Computed values

SCAN predicts that HfSn$_3$O$_8$ (space group P-42m, No. 111) (P = 4 GPa) has a mean atomic volume of 11 Å3/atom.
GGA-PBEsol predicts that Cs$_2$PbSnI$_6$ (space group P4/m, No. 83) (biaxially strained by -3.6% in the (001) plane) has a strain energy of 14.53 meV per atom and a mean biaxial stress (tension positive) of -1.524 GPa.
r²SCAN+D4 predicts that In2GaAs3 (space group P3m1) has a mean atomic volume of 26 Å3/atom.
SevenNet-l3i5 (machine-learned potential) predicts that Ru$_2$IrCuAl$_4$ (space group Pmmm, No. 47) (biaxially strained by +0.75% in the (100) plane) has a strain energy of 1.221 meV per atom and a mean biaxial stress (tension positive) of 1.924 GPa.